glassy InGaZnO4, Zn atom (bonded to 4 O at 1.88 to 2.12 Å), no defects, quench #7; r²SCAN with semicore states (remark: such values missed their lab check; a learned potential made the glass); quadrupole coupling C_Q of ⁶⁷Zn 31.3 MHz